Calculated properties

cubic O$_3$Y$_2$ [Ia$\bar{3}$], Fe incorporated on the Y sublattice (FeY), charge 0, spin 5/2, on the Y site with 6 O at a mean 2.28 Å, about S6 symmetry, nucleus: Y with 6 O at 2.25 to 2.32 Å, 3.44 Å from the atom with the most spin, mean of 6 alike / DD-PBE0 on HSE06 geometries (remark: hardly checked against measurements for such a metal; the isotropic part lacks core polarization) / isotropic ⁸⁹Y hyperfine coupling a: -0.57 MHz / axial ⁸⁹Y hyperfine coupling b (A∥ = a + 2b): -0.12 MHz